Simulation summary

- reaction Ru(tmm)(CO)3* → Ru(CO)3* + tmm* on Ru(0001) precovered with 10.1 H per nm², 1.59 nm² cell, tmm: trimethylenemethane: harmonic transition-state theory on r2SCAN+rVV10//rev-vdW-DF2 (remark: the same calculation in rev-vdW-DF2 missed its lab check on clean surfaces' barriers; the search may have missed a lower arrangement of the layer; DFT didn't follow the whole path; may be too fast, as any rise to the separated fragments isn't counted) log10 γ (reaction probability per gas-phase collision with the surface, no blocking by the layer, 300 °C) 0.0